DFT results

Crystal & Symmetry & Theory & a-axis length [Å] & Cell length b [Å] & Lattice constant c [Å] \\
\hline
Hf2V2C3 & C2/m & r2SCAN & 10.71 & 3.151 & 5.258 \\